Calculated properties

With PBEsol, we obtain for the rubidium aluminum selenide RbAlSe2 (R-3m) a total (electronic + ionic) dielectric constant of 12.2. Calculations on LiYOS (P4/nmm) with AM05 yield a volume of 15.4 Å³/atom. With SCAN, we obtain for the rubidium indium scandium sulfide Rb2InScS4 (P2/m) (remark: doubtful: it includes the strain energy of another functional's geometry) an E_form of -1.53 eV atom⁻¹. Calculations on the Mg-Zn compound Mg5Zn (P-62m) with PBEsol yield a phonon resistivity ρ_ph perpendicular to c at T = 300 K of 8.674 μΩ·cm, a phonon resistivity ρ_ph parallel to c at T = 300 K of 6.021 μΩ·cm, a total EPC strength λ of 0.339 and a 300 K electron mean free path of 15.04 nm. Calculations on Zr4NiCu (Cmmm) with MACE-MPA-0 (machine-learned potential) (remark: without LO-TO splitting) yield a top zone-centre optical mode of 196 cm-1. Calculations on the Hf-Zr-Pd compound HfZrPd2 (Pmmm) with LDA yield a volume of 17.4 Å³/atom. Calculations on the Ta-Zr-W-Mo compound TaZrWMo (P4mm) with r2SCAN yield a volume of 17.7 Å³/atom. With HSE06, we obtain for V2Co3Al (P4/mmm) a bulk modulus of 163 GPa. Calculations on the sodium zirconium fluoride Na2ZrF6 (P-31m) with PBEsol (remark: doubtful) yield a hole eff. mass (directional harmonic avg.) of 8.528 m_0. Calculations on ScAgTe2 (P3m1) with HSE06 yield a calculated min. direct gap of 1.861 eV. With PBEsol, we obtain for CoAsTe (Pmn21) a bulk modulus of 125 GPa. Calculations on the calcium oxide CaO (P63/mmc) with r2SCAN yield a mass per unit volume of 3.356 g/cc, a nearest-neighbor distance averaged over all atoms of 2.406 angstrom, a cell parameter a of 3.318 angstrom, a c lattice constant of 5.821 angstrom and an average Ca-site bond length (6 nearest neighbors) of 2.406 angstrom. In experiments on CaO (lime, cubic, Fm-3m), the density is 3.4 g/cm³.